Calculated properties

r²SCAN gives C14 TaCo2 (uniaxial strain ∥ [11-20]: +3%) a density of states within about 0.4 eV of the Fermi level of 1.364 states/eV per atom, an energy relative to the unstrained cell of 11.79 meV/atom and a uniaxial stress, positive in tension of 10.07 GPa.
GGA-PBEsol gives CaAsO3 [R-3] (remark: without LO-TO splitting) a top optical phonon of 633 cm⁻¹.
r²SCAN predicts that TaNbWMo [F-43m, no. 216] (uniaxial strain ∥ [001]: +1.5%) has a volume of 16.8 Å³ per atom.
r2SCAN+rVV10 predicts that wolframite InTaO4 has a mean electron mass of 1.05 electron masses.
GGA-PBEsol gives Rb2NaTa3S9 [P-3m1, no. 164] a density of states within about 0.4 eV of the Fermi level of 0.318 states/eV per atom.
GGA-PBEsol gives CoAgInSb [P2/m] a calculated band gap of 0.00 eV.
r²SCAN predicts that BaAl2ZrO6 [I-42m] has a mean electron mass of 1.85 electron masses.
GGA-PBEsol predicts that NaTaO2 [R3m] has an elastic constant C33 of 279.1 GPa, an elastic constant C44 of 59.85 GPa, a Poisson's ratio (Hill average) of 0.239, a longitudinal speed of sound in a polycrystal of 5.771 km/s, a transverse speed of sound in a polycrystal of 3.379 km/s and an elastic Debye temperature of 502.7 K.
DFT-LDA gives CoAl2 [Fm-3m, no. 225] an elastic constant C44 of 50.84 GPa, a Poisson's ratio (Hill average) of 0.317, a longitudinal speed of sound in a polycrystal of 6.875 km/s, a transverse speed of sound in a polycrystal of 3.561 km/s and an elastic Debye temperature of 488.8 K.
HSEsol predicts that Ru2FeNiAl4 [P4mm, no. 99] has a volume of 12.6 Å³ per atom.
r²SCAN predicts that Ti2TlN [R3m, no. 160] has a density of states within about 0.2 eV of the Fermi level of 0.588 states/eV per atom and a mean Fermi velocity of 2.696 10⁵ m/s.
PET-OMat-S (machine-learned potential) predicts that Y2Cr2C3 [C2/m] (+1% biaxial strain in the (001) plane) has a volume of 13.6 Å³ per atom.